Crystal	Space group	Method	Remark	Formation energy [eV per atom]
CaPd2As3P	Imm2	revTPSS	doubtful: it includes the strain energy of another functional's geometry	-0.35
ordered Sb₂Te₂Se₀.₅S₀.₅	P2/m	HSE06+D3(BJ)	-	-0.20
Ni₅Ge	Cmmm	PBEsol	-	-0.20
RbCsGeF₄Br₂	I4̄m2	r2SCAN	-	-2.44
AgLiCsCl₂I	P2₁	LDA	doubtful: it includes the strain energy of another functional's geometry	-1.44
ordered Ba₀.₅Sr₀.₅Al₂	Imm2	PBEsol	-	-0.27
cubic Zr2C	Fd-3m	PET-MAD-S 1.6 (machine-learned potential)	-	-0.74
NbRbO₃	R3m	MACE-MPA-0 (machine-learned potential)	-	-2.52